First-principles data

According to PET-OMat-S (machine-learned potential), Cd₄ZnS₅ (space group Imm2) has an atomic volume of 25 A^3/atom.

At the PET-OMat-S (machine-learned potential) level, Nb₄Se₃S₃ (space group Pm) shows an atomic volume of 20 A^3/atom.

At the PBEsol level, PtPd₂Au (space group R3̄m) shows an atomic volume of 15 A^3/atom.

At the r2SCAN level, ZnCdHg₄S₂Se₄ (space group Cm) shows an atomic volume of 27 A^3/atom.